DFT results

Within DFT (r2SCAN), a substitutional Pt impurity next to a substitutional S impurity in silicon (spin magnetic moments of 0 and 1 μB in charge states +2 and +1, respectively) (remark: the carrier changes its orbital on the way; other motions may carry the capture; such barriers missed their lab check, and real ones can be far lower) is found to have a Marcus barrier height for electron trapping at the defect with charge +2 of 0.96 eV.